IrSbAs (P21/c), Ir vacancy, in the growth that favours it most; r2SCAN with HSE06 band edges (remark: further charges may be stable); defect formation energy with E_F halfway between the VBM and CBM: 2.94 eV
AlTi7N8(311) surface (Fm-3m), terminated by 4 N, with 4 Ti beneath; DFT (r2SCAN); work function Φ: 4.44 eV
NaTmS2(10-11) surface (R-3m), terminated by a half layer of Na, with S beneath; DFT (r2SCAN) (remark: 4f levels left out); energy of filled surface states above the top of the valence band: 0.12 eV; tensile surface stress τ averaged over in-plane directions: 0.2 N/m
CuPt3O8 (R-3m); r2SCAN+rVV10; M_tot (monolayer): 3 μB per formula unit; monolayer thickness between outermost atomic centers: 1.95 Å; lattice strain on going from bulk to free-standing monolayer: -0.3 %; interlayer spacing in the crystal: 4.22 Å; distance of closest approach between atoms of different layers: 2.94 Å
Zn2V2O7(001) surface (P-1), O-terminated, with O and Zn beneath; DFT (r2SCAN); tensile surface stress τ averaged over in-plane directions: 1.4 N/m
Na2Ca3Si6O16 (P-1), v_Ca defect, Wyck. 2i, x/a = 0.47, y/b = 0.62, z/c = 0.62; hybrid DFT (HSE06); (0/2+) charge transition level above the VBM: 0.69 eV; (0/2+) charge transition level below the CBM: 5.40 eV; (2−/0) charge transition level above the VBM: 1.71 eV; (2−/0) charge transition level below the CBM: 4.38 eV
Mg6SeS5 (C2/m), S_Se defect; r2SCAN with HSE06 band edges; number of singly occupied orbitals in the +1 charge state: 1; number of singly occupied orbitals in the 0 charge state: 0.00
Fe3Al (Fm-3m), (111) surface, ending in half a plane of Fe over Fe and Al; DFT (r2SCAN); tensile surface stress τ averaged over in-plane directions: 0.1 N/m